Computed values

Crystal	Symmetry	Method	Mean electronic relative permittivity	Long-wavelength refractive index (mean over directions)
Ba1 I5 La1	C2/c	PBEsol	5.483	2.341